Computed values

According to DFT (PBEsol), the (11-20) surface of SrCuSb [P63/mmc] (8.9 Å film) has a surface energy of 0.9 J/m^2.
At the MS2 level, a neutral Cs vacancy in CsH2PO4 [P21/m] (32-atom cell) shows a total spin magnetic moment of the cell of 1 μ_B and a maximum local spin moment of 0.169 μ_B.
At the MACE-MPA-0+D3(BJ) (machine-learned potential) level, In4GaSb3As2 [Cm] shows a G_H of 18.97 GPa, a Hill-averaged Young's modulus of 50.37 GPa, a highest Gamma-point phonon wavenumber of the calculated cell of 235.5 1/cm, a ΔE_mix vs. Imm2 In4GaSb5 and Imm2 In4GaAs5 of 8.957 meV per atom, a ν (Hill average) of 0.327 and a H_V (empirical estimate) of 2.865 GPa.
At the DFT (PBEsol) level, a (010) slab of AsGaInP [Cm] (8.1 Å film) shows an ionisation energy of 5.1 eV.
According to DFT (PBEsol), a (11-20) slab of MoN2Zr [P-6m2] (8.9 Å film) has a theoretical E_gap of 0.0 eV.
At the DFT (r2SCAN) level, Sn replacing Sb in GeSbScTe4 [R3m] (1 in 4) (remark: doubtful: it includes the strain energy of another functional's geometry) shows a substitution energy of -0.7 eV.
According to SevenNet-0 (machine-learned potential), Lu5Sc3Te [P-62m] has a compression modulus of 57 GPa.
At the DFT (r2SCAN) level, a neutral Pt-on-Ni antisite defect (site 3 of 3) in Ni3PtSi4 [Pm] (32-atom cell) shows a density of states within about 0.4 eV of the Fermi energy of 0.276 states/eV per atom.
At the PET-OMat-S (machine-learned potential) level, C4Nb3P2Ta3 [R32] (remark: doubtful: the cell and its end members may not have kept one structure) shows a ΔE_mix vs. P-6m2 TaNbC2 and P-6m2 TaNbP2 of 202.0 meV per atom.
At the RPBE level, C replacing N in MoN2Ta [P-3m1] (25% C) shows a density of states within about 0.4 eV of the Fermi energy of 0.327 states/eV per atom.
At the WC level, AlInS3 [R3c] shows a compression modulus of 87 GPa.
Measurements on bulk AgInTe2 (I-42d) find a smallest direct gap of 1.12 eV (300 K, absorption). According to DFT (PBE), a (11-20) slab of AgInTe2 (silver indium ditelluride) [R3m] (9.3 Å film) has a theoretical minimum direct band gap of 0.569 eV.
According to DFT (PBEsol), a neutral Al vacancy (site 1 of 2) in defect chalcopyrite CdAl2Se4 [I-4] (35-atom cell, from the pure elements) has a formation enthalpy of 4.1 eV.
According to PBEsol+D3(BJ), Bi substituting for Mg (next to 4 S) in Cd2Mg2S3Se [Pmm2] (25% Bi) (remark: doubtful) has a theoretical widest gap in the density of states around E_F of 0.747 eV.
According to DFT (LDA), Ni4GeSi3 [Pmm2] has a density of states within about 0.4 eV of the Fermi energy of 0.301 states/eV per atom.
At the DFT (PBEsol) level, a (10-10) slab of wurtzite aluminum monophosphide (16.7 Å film) shows an ionisation energy of 5.7 eV.
At the PBE+D3(BJ) level, a 2D form of HfSeTe [P3m1] (5 layers) shows a cleavage energy E_cl of 0.5 J/m^2.
At the DFT (PBEsol) level, Pb2SSe [R-3m] shows a volume per atom of 27 A^3/atom.
At the DFT (PBE) level, AlGaN10Sc6Y2 [P1] shows an electron effective mass of 0.27 mₑ.
According to PET-OMat-S (machine-learned potential), Ge5Si6Sn [P31m] has a G_H of 47.53 GPa, a Hill-averaged Young's modulus of 115.8 GPa, a highest Gamma-point phonon wavenumber of the calculated cell of 442.9 1/cm, a ΔE_mix vs. P-6m2 SiGe and P-6m2 SiSn of 9.810 meV per atom, a ν (Hill average) of 0.218 and a H_V (empirical estimate) of 7.177 GPa.
At the DFT (r2SCAN) level, the (11-20) surface of MgZnO2 [P3m1] (4.9 Å film) shows an ionisation energy of 5.8 eV.
At the DFT (PBEsol) level, a (010) slab of O5RuW [Amm2] (5.9 Å film) shows an average nearest-neighbor distance of 1.869 angstrom, a slab thickness between the outermost nuclei of 4.828 angstrom and a minimum interatomic distance of 1.817 angstrom.
At the DFT (LDA) level, a sheet of WMoSe4 [C2/m] (2 layers) shows an ionisation energy of 5.4 eV.
According to PET-MAD-S 1.6 (machine-learned potential), Si substituting for Al (site 1 of 2) in D022 VAl3 [I4/mmm] (1 in 27) has a substitution energy of 0.2 eV.